Computed values

According to DFT-r2SCAN, the (001) surface of silicon after addition of 2 F and 1 O (geometry 158006) has a relative energy (starting structure = 0) of -2.59 eV.
According to PBEsol, HfO2: monoclinic HfO2 with 1 Cu, 1 F and 1 H added, and 1 O removed, in charge state +1, structure 50a4e9 has a relative energy (starting structure = 0) of -1.76 eV.
According to PBEsol, Ge: germanium with 1 O, 2 P and 1 H added, and 2 Ge removed, in charge state +1, structure 46f521 has a relative energy (starting structure = 0) of 0.61 eV.
At the PBEsol level, WS2: monolayer WS2 with 3 W removed, structure 7a314e shows a relative energy (starting structure = 0) of -1.24 eV.
At the PBEsol level, SiC: 4H-SiC with 1 C, 1 O and 1 P added, in charge state −1, structure 0e2bc9 shows a relative energy (starting structure = 0) of 0.12 eV.
According to DFT-r2SCAN, Al2O3: the α-Al2O3(0001) surface with 2 F, 2 O and 2 H added, structure de1062 has a relative energy (starting structure = 0) of -5.92 eV.
According to DFT-r2SCAN, MoS2: monolayer MoS2 with 2 Ni and 1 Re added, and 1 Mo and 1 S removed, structure 61f67a has a relative energy (starting structure = 0) of -0.18 eV.
According to PBEsol, the defect complex in In2O3 created by introducing 2 Ga, 1 O and 1 Si and removing 3 In (charge state −1, configuration 58469d) has a relative energy (starting structure = 0) of -0.09 eV.
At the PBEsol level, GaN: GaN with 1 F, 1 N and 1 Si added, and 1 Ga removed, structure b3f12e shows a relative energy (starting structure = 0) of -0.35 eV.